1. orthorhombic Zr2TiN (#71), (101) surface, Zr-terminated, with TiN beneath: r²SCAN γ_surf 2.3 J/m2
2. monoclinic C2H4O6P2Sn2 (#14), (11-1) surface, terminated by Sn (out of SnC), with O, O, a half layer of O, P, HO, Sn, H, H2PO2, C (out of SnC) and C beneath, from the bulk band edges: r2SCAN+rVV10 valence band maximum below the vacuum level 6.5 eV
3. NiSi2 (Fm-3m), dilute As solute: r²SCAN (remark: it replaces Si) solution energy referenced to the solute chemical potential at saturation 0.96 eV, misfit volume ΔV 6.1 Å³ per solute atom
4. orthorhombic Co3Ga2Ge2 (#71), (101) surface, Ge-terminated, with Co beneath: r²SCAN on-site magnetic moment μ of the outermost Co atoms 1.34 μ_B